Calculated properties

L12 Pt3Ag [Pm-3m], Ta substituting for Pt (Ta_{Pt}), site fraction 1/24 | optB88-vdW | DOS within ~0.4 eV of EF: 0.763 states/eV per atom
hexagonal Pt2Te [P63/mmc], P substituting for Te (P_{Te}), site fraction 1/8 | WC | DOS within ~0.4 eV of EF: 0.441 states/eV per atom
monoclinic TaMo3Se4Te4 [Cm], neutral interstitial O (O_{i}), 24-atom simulation cell | rVV10 | DOS within ~0.4 eV of EF: 0.326 states/eV per atom
monoclinic VSn2TaSe8 [P2/m], Bi substituting for Se (Bi_{Se}) (next to 1 Sn and 2 Ta), site fraction 1/16 | DFT (LDA) | DOS within ~0.4 eV of EF: 0.455 states/eV per atom | degree of spin polarisation around EF: 32.43 % | total magnetization of the cell: 2.309 μB | largest local spin magnetic moment μ_spin: 1.277 μB